DFT results

Compound  Functional  Remark  Transition-state energy relative to the adsorbed reactant [eV]
conversion of adsorbed cyclo[C(CH)CCHCHCH] into adsorbed CHCCHCHCHC on the Si-terminated (011) face of IrSi (axis order b < a < c)  RPBE//rev-vdW-DF2  a much lower path may exist  2.00
the reaction cyclo[CH2CH2CH2CH2CH2CH]* → cyclo[CH2CH2CH2CH2CHCH]* + H* on Cu(111)  r2SCAN+rVV10//rev-vdW-DF2  the same calculation in rev-vdW-DF2 missed its lab check  0.77